| crystal | symmetry | system | method | remark | result |
|---|---|---|---|---|---|
| Al8P4Sb3As | R3m | -3% biaxial strain in the (0001) plane | LDA | doubtful: it includes the strain energy of another functional's geometry | strain-induced change in total energy 10.26 meV per atom |
| ordered Na0.5Li0.5Cl | P4/mmm | (001) biaxial strain, ε∥ = -4.5%, ε⊥ = 0 | PET-MAD-S 1.6 (machine-learned potential) | - | strain-induced change in total energy 23.27 meV per atom; direction-averaged in-plane stress σip (positive for tension) -4.827 GPa |
| MoCrS2Se2 | P3m1 | +1.2% biaxial strain parallel to (0001) | rev-vdW-DF2 | - | strain-induced change in total energy 3.082 meV per atom; direction-averaged in-plane stress σip (positive for tension) 2.396 GPa |
| TiPtSi | Pnma | -4.5% biaxial strain in the (001) plane, other dimensions held | PET-MAD-S 1.6 (machine-learned potential) | - | strain-induced change in total energy 83.44 meV per atom; direction-averaged in-plane stress σip (positive for tension) -22.48 GPa |
| PbO | - | sheet, +3% uniaxial strain in its plane, at right angles to a shortest lattice vector | PBEsol | - | strain-induced change in total energy -0.207 meV per atom; in-plane uniaxial stress (+ tensile, − compressive) -0.051 N/m |
| ordered Sn0.5Si0.5O2 | Cmmm | -0.8% biaxial strain parallel to (100) | CHGNet 0.3.0+D3(BJ) (machine-learned potential) | - | strain-induced change in total energy 1.782 meV per atom; direction-averaged in-plane stress σip (positive for tension) -3.662 GPa |
| 2H-MoTe2 | - | +2% biaxial strain parallel to (0001) | LDA | - | strain-induced change in total energy 9.267 meV per atom; direction-averaged in-plane stress σip (positive for tension) 3.132 GPa |
| Hg2OI | C2/c | under uniaxial strain of +1.6% in the [100] direction | PET-MAD-S 1.6+D3(BJ) (machine-learned potential) | - | strain-induced change in total energy 1.129 meV per atom; uniaxial stress (+ tensile, − compressive) 0.912 GPa |
| LiCuIn2Se4 | I-4 | -3.6% biaxial strain parallel to (001) | PET-OMAD-S (machine-learned potential) | - | strain-induced change in total energy 9.894 meV per atom; direction-averaged in-plane stress σip (positive for tension) -1.846 GPa |
| Mn3IrAl3Sn | P-6m2 | (0001) biaxial strain, ε∥ = -2.4%, ε⊥ = 0 | MACE-MPA-0 (machine-learned potential) | - | strain-induced change in total energy 13.56 meV per atom; direction-averaged in-plane stress σip (positive for tension) -6.607 GPa |
| Fe2NiB | I-4 | +1% biaxial strain parallel to (001) | PBEsol | doubtful | strain-induced change in total energy 2.552 meV per atom |
| ordered In0.5Ga0.5S0.25Se0.75 | P3m1 | -1% biaxial strain parallel to (0001) | MACE-MPA-0+D3(BJ) (machine-learned potential) | - | strain-induced change in total energy 1.673 meV per atom; direction-averaged in-plane stress σip (positive for tension) -1.023 GPa |
| PtO2 | - | two-dimensional (2D) nanosheet, biaxial in-plane strain ε = +0.8% | PBEsol | - | strain-induced change in total energy 1.742 meV per atom; mean in-plane stress (σxx + σyy)/2 (negative in compression) 1.433 N/m |
| InAlP2 | P-4m2 | -1% uniaxial strain along [001] | PBE | - | strain-induced change in total energy 0.486 meV per atom; uniaxial stress (+ tensile, − compressive) -0.651 GPa |
| FeCo3 | P4/mmm | (100) biaxial strain, ε∥ = +2%, ε⊥ = 0 | PBE | doubtful | strain-induced change in total energy 11.55 meV per atom |
| ordered Ta0.6Nb0.4C | R-3m | +0.5% biaxial strain parallel to (0001) | PET-MAD-S 1.6 (machine-learned potential) | - | strain-induced change in total energy 0.567 meV per atom; direction-averaged in-plane stress σip (positive for tension) 1.646 GPa |
| TiTa2Nb3N6 | Cm | +6.75% shear strain between [001] and [010] | PET-MAD-S 1.6 (machine-learned potential) | - | strain-induced change in total energy 22.48 meV per atom; shear stress component 9.941 GPa |
| ordered W0.5Mo0.5S2 | - | two-dimensional (2D) nanosheet, in-plane uniaxial ε = -0.75%, ⊥ shortest lattice translation | GFN1-xTB (tight binding) | - | strain-induced change in total energy 0.508 meV per atom; in-plane uniaxial stress (+ tensile, − compressive) -0.731 N/m |
| ordered GaTe0.25Se0.5S0.25 | R3m | under uniaxial strain of -2.25% in the [11-20] direction | PBE+D3(BJ) | - | strain-induced change in total energy 3.515 meV per atom; uniaxial stress (+ tensile, − compressive) -1.959 GPa |
| 4H-ZnS | - | +2.4% biaxial strain parallel to (0001) | PBEsol | - | strain-induced change in total energy 9.769 meV per atom; direction-averaged in-plane stress σip (positive for tension) 3.571 GPa |
| VOF3 | Pnc2 | +1.5% biaxial strain parallel to (100) | PBE+D3(BJ) | - | strain-induced change in total energy -0.402 meV per atom; direction-averaged in-plane stress σip (positive for tension) 0.334 GPa |
| Cd2SSe | P-4m2 | -2.4% biaxial strain in the (001) plane | Stillinger-Weber (force field) | - | strain-induced change in total energy 10.43 meV per atom; direction-averaged in-plane stress σip (positive for tension) -2.726 GPa |
| TaSiC2 | Pm | +2% biaxial strain in the (001) plane, other dimensions held | LDA | doubtful | strain-induced change in total energy 13.74 meV per atom |
| Sr2TiSnO6 | Fm-3m | +2% biaxial strain parallel to (001) | SevenNet-l3i5 (machine-learned potential) | - | strain-induced change in total energy 9.422 meV per atom; direction-averaged in-plane stress σip (positive for tension) 5.582 GPa |